DFT results

Crystal; Symmetry; Theory; Elastic stiffness c44 [GPa]; Poisson's ratio (Hill); Polycrystalline longitudinal sound velocity [km/s]; Aggregate shear-wave velocity V_S [km/s]; Debye temperature from elastic wave velocities [K]
Al3NiRu; No. 156; PET-OMat-S (machine-learned potential); 63.20; 0.292; 6.457; 3.502; 473.5
Co2Pt3Ni2; No. 160; EAM (force field); 59.55; 0.361; 4.304; 2.009; 288.4